| formula | system | theory | remark | result |
|---|---|---|---|---|
| bare Ru(0001) | Cl atom (bonded to 3 Ru of the surface) of the adsorbed product of the step TiCl4 → TiCl3* + Cl*, coverage 0.99 per nm² | r2SCAN on r2SCAN+rVV10 geometries | the product may have lower forms | atoms-in-molecules (AIM) charge on Cl in the ground state -0.47 e; Bader charge of Cl with the core hole (hole charge included) -0.03 e; number of electrons gained by the adsorbate on core-hole formation from Bader analysis, which overestimates the charge transfer 0.63 |
| Si(100)-(2×1), with one NH2 and one H on each dimer, and every NH2 on the same side of the row | Cl atom (no bond to the surface; accepting 2 H bonds from N) of reacted Cl2 (split into Cl (on Si) and Cl (with no bond to the surface)), coverage 0.85 per nm² | r2SCAN on r2SCAN+rVV10 geometries | other products may be lower | atoms-in-molecules (AIM) charge on Cl in the ground state -0.76 e; Bader charge of Cl with the core hole (hole charge included) 0.01 e; number of electrons gained by the adsorbate on core-hole formation from Bader analysis, which overestimates the charge transfer 0.23 |
| a-InGaZnO4 (6.9 OH/nm²) | Cl atom (bonded to Ga of the surface; accepting 2 H bonds from O) of reacted SiCl4 (split into Cl3Si (on O) and Cl (on Ga)), θ = 0.86 nm⁻² | r2SCAN on r2SCAN+rVV10 geometries | one small patch, and a learned potential made the glass; the surface is metastable, as it has a lower form; other products may be lower | atoms-in-molecules (AIM) charge on Cl in the ground state -0.69 e; Bader charge of Cl with the core hole (hole charge included) 0.03 e; number of electrons gained by the adsorbate on core-hole formation from Bader analysis, which overestimates the charge transfer 0.24 |
| (101) surface of α-cristobalite SiO2 with a single-silanol density of 4.9 nm⁻² | Cl atom (bonded to Al; accepting 2 H bonds from O) of intact adsorbed AlMe2Cl, θ = 0.61 nm⁻² | r2SCAN on r2SCAN+rVV10 geometries | - | atoms-in-molecules (AIM) charge on Cl in the ground state -0.81 e; Bader charge of Cl with the core hole (hole charge included) 0.01 e; number of electrons gained by the adsorbate on core-hole formation from Bader analysis, which overestimates the charge transfer 0.10 |
| (-111)-oriented monoclinic HfO2 after surface hydroxylation (2.3 × 10¹⁴ terminal and 2.3 × 10¹⁴ bridging OH groups/cm²) | Cl atom (in Cl5Si2; bonded to Si; one of 3 alike) of the adsorbed product of the step O-H* + Si2Cl6 → O-Si(SiCl3)Cl2* + HCl (SiCl3 = trichlorosilyl), θ = 0.76 nm⁻² | r2SCAN on r2SCAN+rVV10 geometries | the product may have lower forms | atoms-in-molecules (AIM) charge on Cl in the ground state -0.74 e; Bader charge of Cl with the core hole (hole charge included) 0.02 e; number of electrons gained by the adsorbate on core-hole formation from Bader analysis, which overestimates the charge transfer 0.14 |
| Ir(111), with a quarter layer of O in fcc hollows (2×2) | Cl atom (bonded to 3 Ir of the surface) of reacted ClF3 (split into Cl (on Ir) and 3 × F (on Ir)), coverage 0.98 per nm² | r2SCAN on r2SCAN+rVV10 geometries | other products may be lower | atoms-in-molecules (AIM) charge on Cl in the ground state -0.22 e; Bader charge of Cl with the core hole (hole charge included) 0.09 e; number of electrons gained by the adsorbate on core-hole formation from Bader analysis, which overestimates the charge transfer 0.73 |
| pristine NiSi(010) in the Pnma setting with b as the smallest lattice parameter | Cl atom (in Cl4Si2; bonded to Si, and to Si of the surface) of reacted Si2Cl6 (split into Cl4Si2 (on Ni and Si) and 2 × Cl (on Si)), θ = 0.89 nm⁻² | r2SCAN on r2SCAN+rVV10 geometries | the thin slab distorts; the surface is metastable, as it has a lower form; other products may be lower | atoms-in-molecules (AIM) charge on Cl in the ground state -0.74 e; Bader charge of Cl with the core hole (hole charge included) -0.12 e; number of electrons gained by the adsorbate on core-hole formation from Bader analysis, which overestimates the charge transfer 0.67 |
| bare CoSi2(111) slab whose topmost trilayer is Si–Co–Si | Cl atom (bonded to Al) of intact adsorbed AlCl3, θ = 0.91 nm⁻² | r2SCAN on r2SCAN+rVV10 geometries | - | atoms-in-molecules (AIM) charge on Cl in the ground state -0.79 e; Bader charge of Cl with the core hole (hole charge included) -0.03 e; number of electrons gained by the adsorbate on core-hole formation from Bader analysis, which overestimates the charge transfer 0.50 |
| bare W(110) | Cl atom (bonded to 3 W of the surface) of the adsorbed product of the step SiH2Cl2 → SiH2Cl* + Cl*, coverage 0.88 per nm² | r2SCAN on r2SCAN+rVV10 geometries | the product may have lower forms | atoms-in-molecules (AIM) charge on Cl in the ground state -0.63 e; Bader charge of Cl with the core hole (hole charge included) -0.12 e; number of electrons gained by the adsorbate on core-hole formation from Bader analysis, which overestimates the charge transfer 0.52 |
| β-Si3N4(0001) slab terminated by 6.0 NH2 and 6.0 NH per square nanometer of surface | Cl atom (in Cl2H3HfN2; bonded to Hf; accepting an H bond from N; one of 2 alike) of the adsorbed product of the step N-HfCl3* + N2H4 → N-HfCl2(NHNH2)* + HCl (earlier: HfCl4 binds at N-H and loses Cl as HCl), θ = 0.67 nm⁻² | r2SCAN on r2SCAN+rVV10 geometries | the product may have lower forms | atoms-in-molecules (AIM) charge on Cl in the ground state -0.75 e; Bader charge of Cl with the core hole (hole charge included) 0.03 e; number of electrons gained by the adsorbate on core-hole formation from Bader analysis, which overestimates the charge transfer 0.22; full span of initial-state Cl 2p3/2 XPS shifts within the set of like atoms (highest − lowest) 0.21 eV |
| Mo(110)-(2×1)-O (θ = 1/2, 3-fold hollow sites) | Cl atom (in Cl3Hf; bonded to Hf, and to Mo of the surface) of the adsorbed product of the step HfCl4 → HfCl3* + Cl*, θ = 0.89 nm⁻² | r2SCAN on r2SCAN+rVV10 geometries | the product may have lower forms | atoms-in-molecules (AIM) charge on Cl in the ground state -0.62 e; Bader charge of Cl with the core hole (hole charge included) -0.03 e; number of electrons gained by the adsorbate on core-hole formation from Bader analysis, which overestimates the charge transfer 0.53 |
| a-Al2O3 (7.2 OH/nm²) | Cl atom (bonded to Si; Cl-Si 2.36 Å; one of 2 alike) of intact adsorbed SiMeCl3, θ = 0.90 nm⁻² | r2SCAN on r2SCAN+rVV10 geometries | one small patch, and a learned potential made the glass; the surface is metastable, as it has a lower form; at best metastable, as a reacted form is lower; a bond of the surface opens | atoms-in-molecules (AIM) charge on Cl in the ground state -0.76 e; Bader charge of Cl with the core hole (hole charge included) 0.01 e; number of electrons gained by the adsorbate on core-hole formation from Bader analysis, which overestimates the charge transfer 0.10; full span of initial-state Cl 2p3/2 XPS shifts within the set of like atoms (highest − lowest) 0.39 eV |
| bare Cu(111) | Cl atom (bonded to Zn, and to Cu of the surface; one of 2 alike) of intact adsorbed ZnCl2, coverage 1.14 per nm² | r2SCAN on r2SCAN+rVV10 geometries | at best metastable, as a reacted form is lower | atoms-in-molecules (AIM) charge on Cl in the ground state -0.57 e; Bader charge of Cl with the core hole (hole charge included) -0.01 e; number of electrons gained by the adsorbate on core-hole formation from Bader analysis, which overestimates the charge transfer 0.60 |
| pristine RuAl (110) facet | Cl atom (bonded to W) of intact adsorbed WCl5, θ = 1.00 nm⁻² | r2SCAN on r2SCAN+rVV10 geometries | at best metastable, as a reacted form is lower | atoms-in-molecules (AIM) charge on Cl in the ground state -0.50 e |
| pristine NiAl (110) facet | Cl atom (bonded to Ga) of intact adsorbed GaCl3, θ = 1.08 nm⁻² | r2SCAN on r2SCAN+rVV10 geometries | at best metastable, as a reacted form is lower | atoms-in-molecules (AIM) charge on Cl in the ground state -0.57 e; Bader charge of Cl with the core hole (hole charge included) 0.06 e; number of electrons gained by the adsorbate on core-hole formation from Bader analysis, which overestimates the charge transfer 0.61 |
| bare monoclinic ZrO2(-111) | Cl atom (in Cl2Hf; bonded to Hf, and to Zr of the surface) of the adsorbed product of the step HfCl3* → HfCl2* + Cl* (earlier: HfCl4 dissociates at its bond to Cl), coverage 0.75 per nm² | r2SCAN on r2SCAN+rVV10 geometries | the product may have lower forms | atoms-in-molecules (AIM) charge on Cl in the ground state -0.70 e; Bader charge of Cl with the core hole (hole charge included) 0.03 e; number of electrons gained by the adsorbate on core-hole formation from Bader analysis, which overestimates the charge transfer 0.23 |
| TiSi2(001) (Strukturbericht C54, clean surface) | Cl atom (bonded to Ti of the surface) of reacted TiCl4 (split into Cl3Ti (on Si and Ti) and Cl (on Ti)), θ = 0.64 nm⁻² | r2SCAN on r2SCAN+rVV10 geometries | the thin slab distorts; the surface is metastable, as it has a lower form; other products may be lower | atoms-in-molecules (AIM) charge on Cl in the ground state -0.64 e; Bader charge of Cl with the core hole (hole charge included) -0.02 e; number of electrons gained by the adsorbate on core-hole formation from Bader analysis, which overestimates the charge transfer 0.45 |
| clean Pt(111) | Cl atom (in Cl2MoO; bonded to Mo; one of 2 alike) of the adsorbed product of the step MoO2Cl2 → MoOCl2* + O*, θ = 0.94 nm⁻² | r2SCAN on r2SCAN+rVV10 geometries | the program warned about the relaxation's electronic state; the product may have lower forms | atoms-in-molecules (AIM) charge on Cl in the ground state -0.45 e; Bader charge of Cl with the core hole (hole charge included) 0.04 e; number of electrons gained by the adsorbate on core-hole formation from Bader analysis, which overestimates the charge transfer 0.75 |
| θ-TaN(0001), with a full layer of NH in the places of the next N | Cl atom (in Cl3Hf; bonded to Hf; accepting an H bond from N; one of 3 alike) of the adsorbed product of the step N-H* + HfCl4 → N-HfCl3* + HCl, θ = 1.12 nm⁻² | r2SCAN on r2SCAN+rVV10 geometries | an idealized termination; the product may have lower forms | atoms-in-molecules (AIM) charge on Cl in the ground state -0.66 e; Bader charge of Cl with the core hole (hole charge included) 0.03 e; number of electrons gained by the adsorbate on core-hole formation from Bader analysis, which overestimates the charge transfer 0.45; full span of initial-state Cl 2p3/2 XPS shifts within the set of like atoms (highest − lowest) 0.36 eV |
| clean Rh(111) | Cl atom (bonded to 3 Rh of the surface) of adsorbed atomic Cl, θ = 1.01 nm⁻² | r2SCAN on r2SCAN+rVV10 geometries | - | atoms-in-molecules (AIM) charge on Cl in the ground state -0.40 e; Bader charge of Cl with the core hole (hole charge included) -0.01 e; number of electrons gained by the adsorbate on core-hole formation from Bader analysis, which overestimates the charge transfer 0.61 |
| gaseous hexachlorodisilane (Si2Cl6) | Cl atom (bonded to Si; one of 6 alike), in the isolated-molecule limit | r2SCAN on r2SCAN+rVV10 geometries | - | atoms-in-molecules (AIM) charge on Cl in the ground state -0.73 e; Bader charge of Cl with the core hole (hole charge included) 0.03 e |